First-principles data

| formula | symmetry | theory | density of electronic states g(E) within roughly 0.2 eV on either side of the Fermi level [states/eV per atom] | spin polarisation near the Fermi level [%] | largest single-site spin moment (m_max) [Bohr magnetons] |
|---|---|---|---|---|---|
| PrGeSi | Imma | PBEsol+U | 0.390 | 2.32 | 1.916 |